## clean cobalt (0001) surface, ordered monolayer of the phosphonic acid C10H6F17O3P (R-PO(OH)2 → RPO3* + H2, R = 1H,1H,2H,2H-perfluorodecyl), 3.17 molecules per nm², 1 per cell
rev-vdW-DF2 results
remark: this kind of calculation missed its lab check; such tilts were far too large
tilt of the tails from the surface normal: 42 degrees

## clean rhodium (111) surface, ordered monolayer of the sulfonic acid C18H38O3S (R-SO3H → RSO3* + ½ H2, R = octadecyl), 4.02 molecules per nm², 1 per cell
rev-vdW-DF2 results
remark: this kind of calculation missed its lab check; such tilts were far too large
tilt of the tails from the surface normal: 45 degrees

## pristine TiN(100), ordered monolayer of C6H6O (R-OH → RO* + ½ H2, R = phenyl), 3.74 molecules per nm², 1 per cell
rev-vdW-DF2 results
remark: this kind of calculation missed its lab check; such tilts were far too large
tilt of the tails from the surface normal: 45 degrees